DFT results

The adsorbed product of the step SiMe3* → SiMe2* + Me* (earlier: SiMe3(NMe2) dissociates at its bond to NMe2) on clean W(110) (adsorbed at a surface density of 0.88 × 10¹⁴ per cm²) was studied in r2SCAN on r2SCAN+rVV10 geometries (remark: the product may have lower forms), where its work function after adsorption equals 3.66 eV.

Within r2SCAN on r2SCAN+rVV10 geometries, intact adsorbed MoF6 on bare Ir(111) (coverage 0.98 per nm²) (remark: partly dissociated, with a bond stretched by over 18%) is found to have a work function after adsorption of 6.60 eV.

Within r2SCAN on r2SCAN+rVV10 geometries, intact adsorbed InMe3 on clean TiN(100) slab (adsorbed at a surface density of 0.86 × 10¹⁴ per cm²) is found to have a work function after adsorption of 2.91 eV.

Within r2SCAN on r2SCAN+rVV10 geometries, intact adsorbed H2Se on (111)-oriented CoSi₂ with a bare surface ending in the atomic planes Si, Co, Si (adsorbed at a surface density of 0.91 × 10¹⁴ per cm²) (remark: at best metastable, as a reacted form is lower) is found to have a work function after adsorption of 4.66 eV.

Within r2SCAN on r2SCAN+rVV10 geometries, intact adsorbed AlEt3 on Ru(0001)-p(2×2)-O (θ = 1/4, hcp sites) (adsorbed at a surface density of 0.99 × 10¹⁴ per cm²) is found to have a work function after adsorption of 4.68 eV.

Within r2SCAN on r2SCAN+rVV10 geometries, intact adsorbed MeSH on clean NiAl(110) slab (adsorbed at a surface density of 1.08 × 10¹⁴ per cm²) is found to have a work function after adsorption of 3.91 eV.

Reacted H2Se (split into Se (on Mo) and 2 × H (on Mo)) on clean Mo(110) (adsorbed at a surface density of 0.89 × 10¹⁴ per cm²) was studied in r2SCAN on r2SCAN+rVV10 geometries (remark: other products may be lower), where its work function after adsorption equals 4.66 eV.

Reacted AlMeCl2 (split into CH3AlCl (on Ru) and Cl (on Al and Ru)) on bare RuAl(110) (coverage 1.00 per nm²) was studied in r2SCAN on r2SCAN+rVV10 geometries (remark: other products may be lower), where its work function after adsorption equals 4.81 eV.

Within r2SCAN on r2SCAN+rVV10 geometries, intact adsorbed MeOH on clean Co(0001) (adsorbed at a surface density of 1.19 × 10¹⁴ per cm²) is found to have a work function after adsorption of 4.06 eV.

Within r2SCAN on r2SCAN+rVV10 geometries, intact adsorbed AlCl3 on clean (010)-oriented NiSi surface (Pnma convention, b shorter than a and c) (adsorbed at a surface density of 0.89 × 10¹⁴ per cm²) (remark: the thin slab distorts; the surface is metastable, as it has a lower form) is found to have a work function after adsorption of 5.27 eV.

Within r2SCAN on r2SCAN+rVV10 geometries, reacted WF6 (split into F4W (on Si and Ti), F (on Si and Ti) and F (on Ti)) on bare C54-TiSi2(001) (coverage 0.64 per nm²) (remark: the thin slab distorts; the surface is metastable, as it has a lower form; other products may be lower) is found to have a work function after adsorption of 4.49 eV.

Reacted PCl3 (split into P (on Cu) and 3 × Cl (on Cu)) on clean Cu(111) (adsorbed at a surface density of 1.14 × 10¹⁴ per cm²) was studied in r2SCAN on r2SCAN+rVV10 geometries (remark: other products may be lower), where its work function after adsorption equals 5.37 eV.

Adsorbed atomic F on clean Rh(111) (adsorbed at a surface density of 1.01 × 10¹⁴ per cm²) was studied in r2SCAN on r2SCAN+rVV10 geometries, where its work function after adsorption equals 5.32 eV.

Within r2SCAN on r2SCAN+rVV10 geometries, reacted F2 (split into 2 × F (on Ta)) on clean, distorted cubic TaN(100) surface (adsorbed at a surface density of 0.65 × 10¹⁴ per cm²) (remark: the thin slab distorts; the surface is metastable, as it has a lower form; other products may be lower) is found to have a work function after adsorption of 3.81 eV.